* pristine Ru(0001), reaction HfCl4 → HfCl3* + Cl* at a full inhibitor layer of ethanol (bound by EtOH → C2H5O* + ½ H2; 5.7 per nm²), less one molecule per cell,, 10 Pa gas pressure, 1.57 nm² cell: transition-state theory on r2SCAN+rVV10 (remark: not checked against measurements; a higher saddle may lie on the way; an unconfirmed saddle; the inhibitors move aside, over an unknown barrier; with estimated vibrations) base-10 logarithm of the per-site net rate in s⁻¹ at 150 °C, assuming no competing reactions 4.2, base-10 logarithm of the per-site net rate in s⁻¹ at 250 °C, assuming no competing reactions 4.1, base-10 logarithm of the per-site net rate in s⁻¹ at 350 °C, assuming no competing reactions 4.0
* a-SiO2 with a surface OH coverage of 4.1 per nm², reaction O-[C4H12NSi]* + HfCp2Me2 → O-Hf(C5H5)2Me* + [C4H12NSi]Me (HfCp2Me2 = bis(cyclopentadienyl)dimethylhafnium) at a full inhibitor layer of bis(dimethylamino)dimethylsilane (bound by SiMe2(NMe2)2 + H* → SiC4H12N* + C2H7N; 2.1 per nm²), 10 Pa gas pressure, 1.45 nm² cell: transition-state theory on HSE06-D3(BJ)//r2SCAN+rVV10 (remark: not checked against measurements; a higher saddle may lie on the way; from a constrained structure, not a true saddle; one patch of a glass that a learned potential made; the slab has a lower form; with estimated vibrations) base-10 logarithm of the per-site net rate in s⁻¹ at 150 °C, assuming no competing reactions -27.7, base-10 logarithm of the per-site net rate in s⁻¹ at 250 °C, assuming no competing reactions -22.9, base-10 logarithm of the per-site net rate in s⁻¹ at 350 °C, assuming no competing reactions -19.6
* a-HfO2 with a surface OH coverage of 6.7 per nm², reaction [C4H10O3Si]H* + HfCp(NMe2)3 → [C4H10O3Si]Hf(C5H5)(NMe2)2* + HNMe2 (HfCp(NMe2)3 = (cyclopentadienyl)tris(dimethylamido)hafnium) at a full inhibitor layer of butyltrihydroxysilane (bound by Si(nBu)(OH)3 + OH* → SiC4H11O3* + H2O; 4.2 per nm²), less one molecule per cell,, 10 Pa gas pressure, 1.19 nm² cell: transition-state theory on ωB97M-V//r2SCAN+rVV10 (remark: not checked against measurements; an unconfirmed saddle; one patch of a glass that a learned potential made; the reference layer relaxed to a lower form; the separated products may be too high; with estimated vibrations) base-10 logarithm of the per-site net rate in s⁻¹ at 150 °C, assuming no competing reactions 4.0, base-10 logarithm of the per-site net rate in s⁻¹ at 250 °C, assuming no competing reactions 3.0, base-10 logarithm of the per-site net rate in s⁻¹ at 350 °C, assuming no competing reactions 1.8
* amorphous Si3N4 surface with 4.3 NH2 nm⁻² and 4.3 NH nm⁻², reaction Ru(tmm)(CO)3 → Ru(tmm)(CO)2* + CO (Ru(tmm)(CO)3 = tricarbonyl(trimethylenemethane)ruthenium) at a full inhibitor layer of pivalic acid (bound by tBuCOOH + NH2* → C5H9O2* + NH3; 3.4 per nm²), less one molecule per cell,, 10 Pa gas pressure, 1.16 nm² cell: transition-state theory on r2SCAN+rVV10 (remark: not checked against measurements; an unconfirmed saddle; its edge-sharing tetrahedra may be unusually reactive; one patch of a glass that a learned potential made; the slab has a lower form; with estimated vibrations) base-10 logarithm of the per-site net rate in s⁻¹ at 150 °C, assuming no competing reactions -25.4, base-10 logarithm of the per-site net rate in s⁻¹ at 250 °C, assuming no competing reactions -20.6, base-10 logarithm of the per-site net rate in s⁻¹ at 350 °C, assuming no competing reactions -17.3
* a-Al2O3 with a surface OH coverage of 7.2 per nm², reaction O-H* + IiPr → O* and (IiPr·H)* (IiPr = 1,3-diisopropylimidazol-2-ylidene), 10 Pa gas pressure, 2.22 nm² cell: transition-state theory on r2SCAN+rVV10 (remark: this method missed its lab check on sticking probabilities; no saddle was found; one patch of a glass that a learned potential made; the path is probably at a poor site; the product can fall back, so it assumes a further step that takes 1 s; the slab has a lower form) base-10 logarithm of the per-site net rate in s⁻¹ at 150 °C, assuming no competing reactions -2.0, base-10 logarithm of the per-site net rate in s⁻¹ at 250 °C, assuming no competing reactions -1.5, base-10 logarithm of the per-site net rate in s⁻¹ at 350 °C, assuming no competing reactions -1.3, base-10 logarithm of the per-site net rate in s⁻¹ at 450 °C, assuming no competing reactions -2.3